Ga₂NSb in #26, -2.4% [100] uniaxial strain by PET-OMat-S (machine-learned potential) (remark: without LO-TO splitting) → highest zone-center phonon 489 cm⁻¹
chalcopyrite CdGeP2 in I-42d, +0.5% biaxial strain in the (001) plane by PBE0 (remark: without LO-TO splitting) → highest zone-center phonon 394 cm⁻¹